DFT results

According to RPBE//rev-vdW-DF2, CCCHCC on Al/Co-terminated CoAl(110) with 3.3 preadsorbed I atoms/nm² (supercell area of 0.91 nm²) (remark: the same calculation in rev-vdW-DF2 missed its lab check on clean surfaces) has an E_form using CH4 gas and H2 gas as references of 9.52 eV and a weakening of adsorption relative to the clean surface (positive if weaker) of 1.06 eV. According to optB88-vdW//rev-vdW-DF2, RhO(chd) adsorbed on Rh(100) (chd: 1,3-cyclohexadiene) (remark: the same calculation in rev-vdW-DF2 missed its lab check) has a ΔEf [Rh(s), CH4(g), H2O(g), H2(g) reference] of 5.04 eV.